Calculated properties

## Ba3SrO4 (Pm-3m)
r2SCAN results
ε_elec from r2SCAN: 3.80

## Li4NbS2Cl3 (R3m)
r2SCAN results
ε_elec from r2SCAN: 6.45

## TlSbTeSe (Pm, No. 6)
r2SCAN results
ε_elec from r2SCAN: 25.99

## KGe2N3 (Pbcn)
r2SCAN results
ε_elec from r2SCAN: 4.90

## Ca2CO4 (Pnma, No. 62)
r2SCAN results
ε_elec from r2SCAN: 3.29

## TlCaBr3 (Cmcm)
r2SCAN results
ε_elec from r2SCAN: 3.79

## Pb2CdF6 (P-62m, No. 189)
r2SCAN results
ε_elec from r2SCAN: 3.52

## cubic CsPbBr3 (Pm-3m, No. 221)
r2SCAN results
ε_elec from r2SCAN: 4.29

## KSi2N3 (Cmc21, No. 36)
r2SCAN results
ε_elec from r2SCAN: 4.18

## K2TlAc3Se6 (C2/m, No. 12)
r2SCAN results
ε_elec from r2SCAN: 5.22

## Rb2Sr(O2)2Ne (I-42d, No. 122)
r2SCAN results
ε_elec from r2SCAN: 2.57

## cubic BaSnO3 (Pm-3m)
r2SCAN results
ε_elec from r2SCAN: 4.24
experiment: electronic permittivity = 3.39 (cubic perovskite, single crystal)

## Mg4ReN5 (I4, No. 79)
r2SCAN results
ε_elec from r2SCAN: 8.44

## CsCaCl3 (I4/mcm, No. 140)
r2SCAN results
ε_elec from r2SCAN: 2.66

## Cs2HfO3 (Cmcm, No. 63)
r2SCAN results
ε_elec from r2SCAN: 3.33

## Rb2LiYBr6 elpasolite
r2SCAN results
ε_elec from r2SCAN: 3.07

## low-temperature LiGaSi2O6 clinopyroxene
r2SCAN results
ε_elec from r2SCAN: 2.93

## NaClO4·H2O (C2/c, No. 15)
r2SCAN results
ε_elec from r2SCAN: 2.10

## Te6BrCl2 (C2/m, No. 12)
r2SCAN results
ε_elec from r2SCAN: 12.65

## NaLi2AsO4 (Pmn21, No. 31)
r2SCAN results
ε_elec from r2SCAN: 2.59

## Na3AuO3 (P42/mnm, No. 136)
r2SCAN results
ε_elec from r2SCAN: 3.50

## Ca3MgSi2O8 (C2/c, No. 15)
r2SCAN results
ε_elec from r2SCAN: 3.04

## InOCl (Pmmn, No. 59)
r2SCAN results
ε_elec from r2SCAN: 3.45

## Hg3S2F2 (I213, No. 199)
r2SCAN results
ε_elec from r2SCAN: 5.38